Calculated properties

We ran r²SCAN on Pd2Fe (#139) and found that its C_abs/V of a small sphere in water (400–700 nm) is 15 μm²/μm³ and its C_abs/V of a small sphere in water (700–1350 nm) is 4.2 μm²/μm³. When NbCoSr4O8 (#65) is calculated with r²SCAN+U, the electron mass parallel to the a-axis is 0.42 m_0 and the electron effective mass me* along the c direction is 0.42 m_0. We ran r²SCAN+rVV10 shifted to the HSE06 gap on TcTl2Br4Cl2 (#12) and found that its n (λ = 589 nm, E at 51° to a) is 2.43, its b-axis refractive index at 589 nm is 2.50 and its refractive index (589 nm, 14° from c) is 2.53. We ran r²SCAN on AlCr2 (#164) and found that its nearest-neighbour spacing d(Cr–Cr) is 2.53 Å and its nearest-neighbour spacing d(Al–Al) is 2.61 Å.